Formula & Symmetry & Case & observed & Method & Remark & Electron effective mass [m0] \\
\hline
cadmium sulfide & P3m1, #156 & - & CdS (P63mc): electron mass 0.2 m_e (at Γ) & GGA-PBEsol & - & 0.11 \\
CuGaW2O8 & P2 & +1% biaxial strain in the (010) plane & - & GGA-PBE & - & 1.48 \\
GeSiO4 & Pc, #7 & +1.5% biaxial strain in the (001) plane & - & DFT-LDA & - & 0.53 \\
silica & Ima2, #46 & +1.5% biaxial strain in the (001) plane, other dimensions held & SiO2 (amorphous): electron mass 0.5 m_e (film, tunnelling effective mass, thermally grown thin oxide, Fowler-Nordheim tunnelling) & revPBE+D3 & doubtful: it relaxed to a cell whose proportions differ from the given one's by over 8% & 1.19 \\
BaSnZr2O6 & Amm2, #38 & - & - & GGA-PBEsol & - & 0.66 \\
antifluorite Na2Se & Fm-3m & +2% biaxial strain in the (110) plane, other dimensions held & - & GLLB-SC & - & 0.31 \\
Ba2ScTaO6 & P4/mmm, #123 & - & - & MS2 & doubtful & 0.45 \\
rhombohedral perovskite cesium germanium iodide & - & - & - & GGA-PBEsol & - & 0.13 \\
alpha-tungsten trioxide & P4/nmm, #129 & - & WO3 (P21/c): electron mass 0.9 m_e (298 K, approximate value) & GGA-PBE & doubtful & 0.25 \\
Ba3HfZr2O9 & Cmmm & +1.5% biaxial strain in the (001) plane & - & GGA-PBEsol & - & 0.48 \\
delafossite AgTaN2 & - & - & - & mBJ & - & 0.46 \\
LaYSc2O6 & Pm & at 3 GPa & - & WC & - & 1.08 \\
I2O5 & P21/c & - & - & r2SCAN meta-GGA & - & 0.83 \\
Sc4AlN5 & Immm, #71 & - & - & r2SCAN meta-GGA & doubtful & 0.29 \\
SiGe5N8 & Pm, #6 & +1.6% biaxial strain in the (001) plane & - & GGA-PBEsol & - & 0.28 \\
NaLiTaVO6 & R3, #146 & -2.4% biaxial strain in the (11-20) plane & - & DFT-LDA & - & 1.25 \\
goethite (HFeO2) & Pnma & - & - & GGA-PBE & - & 2.51 \\
gallium(II) sulfide & - & freestanding sheet & - & PBE+D3(BJ) & - & 0.54 \\
MgLiP & Pnma, #62 & - & - & GGA-PBEsol & - & 0.31 \\
Cd2ZnCl6 & C2/m & +1.6% biaxial strain in the (010) plane & - & DFT-LDA & - & 0.33 \\
ScInAl4N6 & Cm & +3% biaxial strain in the (001) plane, other dimensions held & - & GGA-PBE & - & 0.28 \\
strontium gallate & Cc, #9 & - & - & GGA-PBEsol & - & 0.35 \\
InAlN2 & P-6m2, #187 & at 4 GPa & - & SCAN & - & 0.17 \\
LaYAl2O6 & R32, #155 & -1.5% biaxial strain in the (0001) plane & - & GGA-PBE & - & 1.20 \\
CuTaO3 & Cmcm, #63 & - & - & PW91 & doubtful: it relaxed to a cell whose proportions differ from the given one's by over 8% & 1.13 \\
LiSbS3 & R3c & - & - & GGA-PBE & doubtful & 0.59 \\
GaAlAsSb & P3m1, #156 & - & - & SCAN & - & 0.18 \\
NaH2Sb3O9 & P-1, #2 & - & - & r2SCAN meta-GGA & - & 0.43 \\
InGa3Te4 & P3m1, #156 & - & - & PBE+D3 & doubtful: the gap is so narrow that the bands may be inverted & 0.35 \\
Ta3VO10 & Pm, #6 & - & - & GGA-PBE & doubtful & 1.53 \\
Sr2PbTiO6 & I4/m, #87 & - & - & PW91 & - & 0.40 \\
SnGe2O6 & C222 & - & - & r2SCAN meta-GGA & - & 0.40 \\